Computed values

DFT (LDA) predicts that Al2AsP (space group P4/mmm) (remark: doubtful: the cell and its end members may not have kept one structure) has an energy of mixing from AlAs and AlP in the Fm-3m structure of 18.84 meV/atom.